{"compound": "AsBiO₂S", "space_group": "P2₁/c", "method": "r2SCAN+D4", "ρ [g cm⁻³]": 6.24, "E_hull (compound itself excluded from the hull) [meV per atom]": 52}
{"compound": "NbRu₂Ti", "space_group": "P4/mmm", "method": "DFT-r2SCAN", "ρ [g cm⁻³]": 9.46, "energy of cohesion [eV atom⁻¹]": 6.47, "DOS at E_F [per eV per atom]": 0.711}
{"compound": "Zn(OH)₂·H₂O", "space_group": "Cc", "method": "DFT-r2SCAN", "ρ [g cm⁻³]": 2.73, "E_hull (compound itself excluded from the hull) [meV per atom]": 10, "energy of cohesion [eV atom⁻¹]": 3.60}
{"compound": "GePbTe₂", "space_group": "R3m", "method": "r2SCAN+rVV10", "ρ [g cm⁻³]": 7.26, "E_hull (compound itself excluded from the hull) [meV per atom]": 44, "energy of cohesion [eV atom⁻¹]": 3.28}
{"compound": "N₂SnSr", "space_group": "R-3m", "method": "r2SCAN+rVV10", "ρ [g cm⁻³]": 6.79, "E_hull (compound itself excluded from the hull) [meV per atom]": 56, "energy of cohesion [eV atom⁻¹]": 4.24}
{"compound": "NdPtSe₃", "space_group": "Cmcm", "method": "DFT-r2SCAN", "ρ [g cm⁻³]": 8.67, "E_hull (compound itself excluded from the hull) [meV per atom]": 110, "DOS at E_F [per eV per atom]": 0.28}
{"compound": "NaPd3Se4", "space_group": "Pm-3n", "method": "DFT-r2SCAN", "ρ [g cm⁻³]": 6.49, "E_hull (compound itself excluded from the hull) [meV per atom]": 112, "energy of cohesion [eV atom⁻¹]": 3.38, "DOS at E_F [per eV per atom]": 0.57}
{"compound": "CrFeV₂", "space_group": "Fm-3m", "method": "DFT-PBEsol", "ρ [g cm⁻³]": 7.54, "E_hull (compound itself excluded from the hull) [meV per atom]": -21, "DOS at E_F [per eV per atom]": 0.37}
{"compound": "aluminum tantalate", "space_group": "I4₁md", "method": "DFT-r2SCAN", "ρ [g cm⁻³]": 7.30, "E_hull (compound itself excluded from the hull) [meV per atom]": 42, "energy of cohesion [eV atom⁻¹]": 6.99, "observed": "AlTaO4 (alumotantite, Pbcn): density 7.47 g/cm³"}
{"compound": "Hg₃O₆U", "space_group": "R-3", "method": "DFT-r2SCAN", "ρ [g cm⁻³]": 9.29, "E_hull (compound itself excluded from the hull) [meV per atom]": 52, "energy of cohesion [eV atom⁻¹]": 3.88}
{"compound": "AgCdInS₃", "space_group": "Cm", "method": "r2SCAN+rVV10", "ρ [g cm⁻³]": 4.86, "E_hull (compound itself excluded from the hull) [meV per atom]": 20, "energy of cohesion [eV atom⁻¹]": 3.34}
{"compound": "AlMgSbTe", "space_group": "R3m", "method": "r2SCAN+rVV10", "ρ [g cm⁻³]": 4.00, "E_hull (compound itself excluded from the hull) [meV per atom]": 55, "energy of cohesion [eV atom⁻¹]": 3.29}